DFT results

- diamond cubic silicon, C-Bi pair (C_Si–Bi_Si), charge 0, spin 1/2, about C3v symmetry, nucleus: Si with 4 Si at 2.33 to 2.36 Å, 6.46 Å from the atom with the most spin, mean of 3 alike: HSE06 (remark: the isotropic part lacks core polarization) principal ²⁹Si hyperfine value (smallest in size) -2.55 MHz, principal ²⁹Si hyperfine value (middle in size) -3.58 MHz, principal ²⁹Si hyperfine value (largest in size) -5.51 MHz
- 4H-silicon carbide, Si-Mg pair (Si_C–Mg_Si), 4H polytype, charge +3, spin 1/2, on the quasi-cubic site of C and the quasi-cubic site of Si, about Cs symmetry, nucleus: Si with 4 C at 1.82 to 1.97 Å, 1 Mg at 2.39 Å and 3 Si at 2.45 to 2.49 Å, part of the defect, 4.29 Å from the atom with the most spin: HSE06 (remark: the isotropic part lacks core polarization) principal ²⁹Si hyperfine value (smallest in size) 2.98 MHz, principal ²⁹Si hyperfine value (middle in size) 3.24 MHz, principal ²⁹Si hyperfine value (largest in size) 3.82 MHz